First-principles data

LDA (VWN) run on Zn3Ga2Se6 in R3 finished: electron band mass = 0.12 m0
r²SCAN+D4 run on C5H10CdN4O4S2 in P212121, at 4 GPa finished: electron band mass = 2.99 m0
LAK run on FrRbNaSb in P-3m1 finished: electron band mass = 0.14 m0
DFT (r2SCAN) run on K2TeI2Br2 in Amm2 finished: electron band mass = 0.49 m0
rev-vdW-DF2 run on Bi2Te3 in P-3m1, +1% biaxial strain in the (0001) plane finished: electron band mass = 0.10 m0 [experiment: unstrained Bi2Te3 (tetradymite, R-3m): electron mass 0.58 m_e (density-of-states)]
r²SCAN+rVV10 run on Sn2H2Cl4 in P21/c (remark: doubtful) finished: electron band mass = 1.55 m0
MS0 run on Ba3Lu2O6 in I4/mmm finished: electron band mass = 1.17 m0
DFT (PBEsol) run on InAlO3 in R3c, -1.5% biaxial strain in the (0001) plane, other dimensions held finished: electron band mass = 0.30 m0
DFT (r2SCAN) run on Sb2TeO6 in Ccce finished: electron band mass = 0.62 m0
DFT (LDA) run on C6Al2Cl10N2S4 in P-1, +2% uniaxial strain along [001], other dimensions held (remark: doubtful) finished: electron band mass = 2.37 m0
HISS run on ZrSO in Pnma (remark: doubtful) finished: electron band mass = 0.88 m0
mBJ run on AlHfTaO6 in P42nm, on the lattice of AlGeTaO6 finished: electron band mass = 1.42 m0
SCAN+rVV10 run on InSH in Pm, +2% uniaxial strain along [001] finished: electron band mass = 0.32 m0
GLLB-SC run on Ca3GeSe4 in P4/mmm finished: electron band mass = 0.19 m0
DFT (LDA) run on C12H28NiP2Se4 in P21/c, at 3 GPa finished: electron band mass = 2.01 m0
rVV10 run on C14H4Se12 in P-1 finished: electron band mass = 2.30 m0
DFT (r2SCAN) run on AuRhS2 in P63/mmc finished: electron band mass = 0.37 m0
rev-vdW-DF2 run on RuO4 in C2/c, at 1 GPa finished: electron band mass = 2.47 m0
LDA (VWN) run on ZnSiO3 in R32 finished: electron band mass = 0.33 m0
GFN1-xTB (tight binding) run on Si2CN4 in Aea2 finished: electron band mass = 1.60 m0
DFT (PBEsol) run on BaYLiSSe2 in Cmcm, on the lattice of BaScLiSSe2 finished: electron band mass = 0.41 m0
DFT (r2SCAN) run on BaSe2Mo2O11 in Cmc21, +0.75% biaxial strain in the (010) plane finished: electron band mass = 2.19 m0
DFT (r2SCAN) run on Pb3ZrTi2O9 in Pm, +1.6% uniaxial strain along [001] (remark: doubtful) finished: electron band mass = 1.12 m0
OFR2 run on Li2AgAsI6 in R-3 (remark: doubtful) finished: electron band mass = 0.50 m0
DFT (PBEsol) run on Li3SbO4 in I4/mmm, on the lattice of Li3UO4 finished: electron band mass = 0.49 m0
DFT (PBEsol) run on Ba2Cu2Cd2Te5 in P1, at 1 GPa finished: electron band mass = 0.34 m0
r²SCAN+D3(BJ) run on C4Br4S3 in P-1 finished: electron band mass = 1.49 m0
DFT (PBEsol) run on Lu3O4At in P4/mmm (remark: doubtful) finished: electron band mass = 0.75 m0
r²SCAN+rVV10 run on Os2As2TeSe in P-1 finished: electron band mass = 0.57 m0
SCAN run on Lu2CN2O2 in P63/mmc finished: electron band mass = 0.62 m0
HLE17 run on MgHg2Zn3Te6 in Pmm2, at 1 GPa finished: electron band mass = 0.11 m0
r²SCAN+D4 run on C18H10Cl2O2Se2 in P21/c finished: electron band mass = 2.15 m0